DFT results

formula & space group & system & functional & isotropic ¹³C hyperfine coupling a [MHz] & axial ¹³C hyperfine coupling b (A∥ = a + 2b) [MHz] & net spin on the atom (in its Voronoi cell) [electrons] & net s spin on the atom (in its PAW sphere) [electrons] & net p spin on the atom (in its PAW sphere) [electrons] \\
\hline
4H-SiC & P63mc & C on Si's site next to a vacancy of Si, 4H polytype, charge -1, spin 3/2, on the hexagonal site of Si and the quasi-cubic site of Si, about Cs symmetry, nucleus: C with 1 C at 1.57 Å and 2 Si at 1.88 to 1.89 Å, with the most spin & HSE06 hybrid DFT & 41.3 & 21.6 & 0.720 & 0.030 & 0.365 \\